Calculated properties

BaSrRuTiO6 (F-43m) / DFT (PBE) / volumetric mass density: 6.166 g/cm³ / ⟨d_NN⟩: 2.151 Å / cell parameter a: 7.969 Å / average Ti-site bond length (6 nearest neighbors): 1.981 Å
orthorhombic MnCoBi (Pnma, no. 62) / DFT (PBEsol) / volumetric mass density: 10.64 g/cm³ / ⟨d_NN⟩: 2.530 Å / cell parameter a: 6.675 Å / b: 3.974 Å / c-axis lattice parameter: 7.594 Å / average Bi-site bond length (9 nearest neighbors): 2.783 Å
Hg2Zn2S3Se (P3m1) / DFT (PBEsol) / volumetric mass density: 6.376 g/cm³ / ⟨d_NN⟩: 2.412 Å / cell parameter a: 3.991 Å / c-axis lattice parameter: 13.35 Å / average Hg-site bond length (4 nearest neighbors): 2.563 Å
tetragonal ordered Cd₀.₅Hg₀.₅Cl₂ (P-4m2, no. 115) / PBE+D3(BJ) / volumetric mass density: 4.787 g/cm³ / ⟨d_NN⟩: 2.537 Å / cell parameter a: 4.402 Å / c-axis lattice parameter: 8.142 Å / average Cl-site bond length (2 nearest neighbors): 2.537 Å
cubic Ni₃AgN (Pm-3m, no. 221) / DFT (PBEsol) / volumetric mass density: 9.241 g/cm³ / ⟨d_NN⟩: 2.041 Å / cell parameter a: 3.769 Å / average Ni-site bond length (2 nearest neighbors): 1.885 Å
defect chalcopyrite HgGa₂Se₄ (I-4, no. 82) / DFT (r2SCAN) / volumetric mass density: 5.948 g/cm³ / ⟨d_NN⟩: 2.460 Å / cell parameter a: 5.810 Å / c-axis lattice parameter: 10.85 Å / average Hg-site bond length (4 nearest neighbors): 2.677 Å; vs observed: density = 6.1 g/cm³ (tetragonal), a = 5.715, c = 10.78 Å (defect chalcopyrite, 298 K)
tetragonal Ca₃HgO₄ (P4/mmm, no. 123) / DFT (PBEsol) / volumetric mass density: 5.832 g/cm³ / ⟨d_NN⟩: 2.354 Å / cell parameter a: 3.389 Å / c-axis lattice parameter: 9.541 Å / average Hg-site bond length (6 nearest neighbors): 2.412 Å
rhombohedral Pt₂Ru₂GeSi (R3m, no. 160) / DFT (PBEsol) / volumetric mass density: 12.56 g/cm³ / ⟨d_NN⟩: 2.426 Å / cell parameter a: 4.013 Å / c-axis lattice parameter: 39.40 Å / average Ru-site bond length (10 nearest neighbors): 2.681 Å